At the HISS level, Mn substituting for Ni (next to 5 Co, 2 Fe and 5 Ni) in Fe2Co3Ni4 [C2/m] (1 in 16) shows a density of states within about 0.4 eV of the Fermi level of 0.221 states/eV per atom, a spin polarisation near the Fermi level of -20.57 %, a net spin moment of the cell of 64.56 μB and a largest spin moment on one atom of 3.941 μB.